DFT results

## shorted Hf₀.₅Zr₀.₅O₂-based FeCAP (Pca21 phase, (111) orientation) with Ir(111) electrodes, 6 cation planes thick, ordered alloy, fcc Ir strained to fit the film, abrupt single-domain model, polarization counted from cubic fluorite, with 1/2 O removed for each outermost cation at its top interface, polarized toward the top interface
LDA on r2SCAN+rVV10 geometries results
remark: not checked against measurements; includes any change in the interface's reconstruction
energy change from the stoichiometric interface (relative to O2 at 0 K, uncorrected): 3.37 eV per O removed

## zero-bias MIM junction of FE ZrO₂(001) (Pca2_1) with Mo(110) on both sides, 8 cation planes thick, bcc Mo strained to fit the film, abrupt single-domain model, polarization counted from cubic fluorite, with 1 O removed for each outermost cation at its top interface, polarized away from the top interface
RPBE on r2SCAN+rVV10 geometries results
remark: not checked against measurements; an energy is sensitive to the k-mesh; includes any change in the interface's reconstruction
energy change from the stoichiometric interface (relative to O2 at 0 K, uncorrected): 3.70 eV per O removed